Formula  Space group  System  Functional  V/N [Å³ per atom]
GaAlTeS  P3m1  -0.8% biaxial strain in the (0001) plane  r2SCAN+rVV10  25.8
orthorhombic TaW3Mo4  Pmmm  under biaxial strain of -1.5% in the (100) plane  HISS  15.4
cubic Ir2TiGa  Fm-3m  -  rSCAN  14.4
tetragonal BeGaAlSe4  I-4  -  r2SCAN+D3(BJ)  22.1
trigonal HfTiPtSe6  P3m1  -  HSE06+D3(BJ)  21.4
monoclinic CoPt2Ni  P2/m  under biaxial strain of +2.4% in the (001) plane  LDA  13.2
rhombohedral Ca2TlIO6  R3  -  r2SCAN  15.5
tetragonal TiNb2Ru3  P4/mmm  -  PET-OMAD-S (machine-learned potential)  15.0